Computed values

Crystal, System, Method, Remark, Result
clean W(110), "reaction Hf(NMe2)4 → Hf(NMe2)3* + NMe2* (Hf(NMe2)4 = tetrakis(dimethylamido)hafnium) at a full inhibitor layer of diethyl disulfide (bound by Et2S2 → 2 C2H5S*; 2.7 per nm²), less one molecule per cell,, A = 1.48 nm² per cell", optB88-vdW//r2SCAN+rVV10, "not checked against measurements; an unconfirmed saddle; the inhibitors move aside, over an unknown barrier; the reference layer relaxed to a lower form", "apparent barrier (transition state vs. separated reactants) -0.41 eV; Ea from the adsorbed state 0.73 eV; shift of the transition-state energy by the inhibitor, inhibited less uninhibited surface, each at its best site 2.56 eV"
clean Ru(0001), "reaction C3H7O* + H2 → iPrOH + H* at a full inhibitor layer of isopropanol (bound by iPrOH → C3H7O* + ½ H2; 3.8 per nm²), A = 1.57 nm² per cell", optB88-vdW//r2SCAN+rVV10, r2SCAN+rVV10 missed its lab check on layers' densities and losses; a lower path may exist, apparent barrier (transition state vs. separated reactants) 0.36 eV
amorphous Al2O3 with 7.2 OH per nm², "reaction MoCl5 → MoCl4* + Cl* at a full inhibitor layer of phenylphosphonic acid (bound by PhPO3H2 + OH* → PC6H6O3* + H2O; 3.6 per nm²), less one molecule per cell,, 1.11 nm² cell", optB88-vdW//r2SCAN+rVV10, not checked against measurements; an unconfirmed saddle; one patch of a glass that a learned potential made; the reference layer relaxed to a lower form; the slab has a lower form, "apparent barrier (transition state vs. separated reactants) 0.81 eV; Ea from the adsorbed state 2.01 eV; shift of the transition-state energy by the inhibitor, inhibited less uninhibited surface, each at its best site 2.40 eV"
amorphous HfO2 with 6.7 OH per nm², "reaction O-H* + HfCl4 → O-HfCl3* + HCl at a full inhibitor layer of FC6H4NH2 (bound by FC6H4NH2 + OH* → C6H5NF* + H2O; 3.3 per nm²), less one molecule per cell,, 1.19 nm² cell", rev-vdW-DF2//r2SCAN+rVV10, not checked against measurements; one patch of a glass that a learned potential made, "apparent barrier (transition state vs. separated reactants) -0.73 eV; Ea from the adsorbed state 1.61 eV; shift of the transition-state energy by the inhibitor, inhibited less uninhibited surface, each at its best site 0.59 eV; final-state energy with products adsorbed, relative to reactants at infinite separation -1.06 eV; reaction energy between isolated reactants and isolated products -1.02 eV"
"TiN (100), bare", "reaction [C4H9S]* + ZnEt2 → Et* + [C4H9S]ZnEt (ZnEt2 = diethylzinc) at a full inhibitor layer of butanethiol (bound by BuSH → C4H9S* + ½ H2; 5.6 per nm²), A = 1.78 nm² per cell", r2SCAN+rVV10, "not checked against measurements; from a constrained structure, not a true saddle; the products lie above the transition state; the reference layer relaxed to a lower form; the top may be a constrained point on the way into the layer", apparent barrier (transition state vs. separated reactants) 1.36 eV
a-SiO2 with an OH site density of 4.1 sites/nm², "reaction [C8H17O3P]H* + HfCp(NMe2)3 → [C8H17O3P]Hf(C5H5)(NMe2)2* + HNMe2 (HfCp(NMe2)3 = (cyclopentadienyl)tris(dimethylamido)hafnium) at a full inhibitor layer of octylphosphonic acid (bound by OctPO3H2 + OH* → PC8H18O3* + H2O; 4.1 per nm²), A = 1.45 nm² per cell", r2SCAN+rVV10, "not checked against measurements; from a constrained structure, not a true saddle; one patch of a glass that a learned potential made; the slab has a lower form", apparent barrier (transition state vs. separated reactants) 3.76 eV; Ea from the adsorbed state 4.44 eV
clean Mo(110), "reaction MoO2Cl2 → MoO2Cl* + Cl* at a full inhibitor layer of CF3C2H4SH (bound by CF3C2H4SH → C3H4SF3* + ½ H2; 5.9 per nm²), less one molecule per cell,, A = 1.54 nm² per cell", r2SCAN+rVV10, "not checked against measurements; the reference layer relaxed to a lower form; the top may be a constrained point on the way into the layer; the top of the way in, as none of the reaction's own was located", apparent barrier (transition state vs. separated reactants) 0.07 eV
clean Rh(111), "reaction [C6H6N]* + Ru(tmm)(CO)3 → [C6H6N]Ru(tmm)(CO)2* + CO (Ru(tmm)(CO)3 = tricarbonyl(trimethylenemethane)ruthenium) at a full inhibitor layer of aniline (bound by aniline → C6H6N* + ½ H2; 3.0 per nm²), less one molecule per cell,, A = 0.99 nm² per cell", r2SCAN+rVV10, "not checked against measurements; from a constrained structure, not a true saddle; r2SCAN+rVV10's magnetism here may be an artefact", apparent barrier (transition state vs. separated reactants) -0.45 eV; Ea from the adsorbed state 0.39 eV
amorphous WO3 with 4.1 × 10¹⁴ OH/cm² (model of W native oxide), "reaction O-H* + Hf(NMe2)4 → O-Hf(NMe2)3* + HNMe2 (Hf(NMe2)4 = tetrakis(dimethylamido)hafnium) at a full inhibitor layer of butylphosphonic acid (bound by BuPO3H2 + OH* → PC4H10O3* + H2O; 1.4 per nm²), less one molecule per cell,, A = 1.46 nm² per cell", optB88-vdW//r2SCAN+rVV10, "not checked against measurements; from a constrained structure, not a true saddle; may be too low, as electrons probably enter the slab's coarsely sampled conduction band; one patch of a glass that a learned potential made; the true top may be higher", "apparent barrier (transition state vs. separated reactants) -1.09 eV; shift of the transition-state energy by the inhibitor, inhibited less uninhibited surface, each at its best site 0.37 eV"
bare Pt(111), "reaction [C4H7O]* + Hf(NMe2)4 → NMe2* + [C4H7O]Hf(NMe2)3* (Hf(NMe2)4 = tetrakis(dimethylamido)hafnium) at a full inhibitor layer of butanal (bound by butanal → C4H7O* + ½ H2; 5.4 per nm²), less one molecule per cell,, 1.67 nm² cell", rev-vdW-DF2//r2SCAN+rVV10, "not checked against measurements; from a constrained structure, not a true saddle; the reference layer relaxed to a lower form", apparent barrier (transition state vs. separated reactants) 1.10 eV; Ea from the adsorbed state 1.64 eV
clean Cu(111), "reaction [C4H10O3Si]* + Ru(tmm)(CO)3 → [C4H10O3Si]Ru(tmm)(CO)2* + CO (Ru(tmm)(CO)3 = tricarbonyl(trimethylenemethane)ruthenium) at a full inhibitor layer of butyltrihydroxysilane (bound by Si(nBu)(OH)3 → SiC4H11O3* + ½ H2; 5.4 per nm²), less one molecule per cell,, A = 1.48 nm² per cell", optB88-vdW//r2SCAN+rVV10, "not checked against measurements; a lower path may exist; from a constrained structure, not a true saddle; the reference layer relaxed to a lower form", apparent barrier (transition state vs. separated reactants) 3.34 eV; Ea from the adsorbed state 3.87 eV
"clean (010) surface of orthorhombic NiSi (Pnma, b < a and b < c)", "reaction MoO2Cl2 → MoOCl2* + O*, A = 1.13 nm² per cell", r2SCAN+rVV10, this method missed its lab check on barriers; other bonds change too; the slab has a lower form, apparent barrier (transition state vs. separated reactants) -2.45 eV
"OH-terminated wz-CoO(0001), 5.7 bridge-bonded OH per nm², a model for cobalt's native oxide", "reaction O-H* + Hf(NO3)4 → O-Hf(NO3)3* + HNO3, A = 1.40 nm² per cell", r2SCAN+rVV10, this method missed its lab check on barriers; a lower path may exist, apparent barrier (transition state vs. separated reactants) -1.62 eV
amorphous InGaZnO4 with 6.9 OH per nm², "reaction O-H* + Ru(tmm)(CO)3 → O-Ru(CO)3(tmm·H)* (Ru(tmm)(CO)3 = tricarbonyl(trimethylenemethane)ruthenium) at a full inhibitor layer of aniline (bound by aniline + OH* → C6H6N* + H2O; 4.3 per nm²), less one molecule per cell,, 1.16 nm² cell", optB88-vdW//r2SCAN+rVV10, not checked against measurements; one patch of a glass that a learned potential made; the slab has a lower form, "apparent barrier (transition state vs. separated reactants) 1.15 eV; Ea from the adsorbed state 2.05 eV; shift of the transition-state energy by the inhibitor, inhibited less uninhibited surface, each at its best site 1.00 eV"
"pristine cubic TaN(100), distorted", "reaction Hf(NMe2)4 → Hf(NMe2)3* + NMe2* (Hf(NMe2)4 = tetrakis(dimethylamido)hafnium) at a full inhibitor layer of aniline (bound by aniline → C6H6N* + ½ H2; 3.9 per nm²), less one molecule per cell,, A = 1.54 nm² per cell", r2SCAN+rVV10, "not checked against measurements; a structure isn't fully relaxed; from a constrained structure, not a true saddle; its electronic state is in doubt; the ideal slab's distortion is peculiar to this cell; the true top may be higher", "apparent barrier (transition state vs. separated reactants) 2.19 eV; Ea from the adsorbed state 3.39 eV; shift of the transition-state energy by the inhibitor, inhibited less uninhibited surface, each at its best site 5.52 eV"
pristine C54-TiSi2(001), "reaction Hf(NMe2)4 → Hf(NMe2)3* + NMe2* (Hf(NMe2)4 = tetrakis(dimethylamido)hafnium) at a full inhibitor layer of ethanol (bound by EtOH → C2H5O* + H*; 5.1 per nm²), less one molecule per cell,, A = 1.57 nm² per cell", optB88-vdW//r2SCAN+rVV10, "not checked against measurements; a lower path may exist; from a constrained structure, not a true saddle; the slab has a lower form", "apparent barrier (transition state vs. separated reactants) 0.36 eV; Ea from the adsorbed state 1.41 eV; shift of the transition-state energy by the inhibitor, inhibited less uninhibited surface, each at its best site 3.06 eV"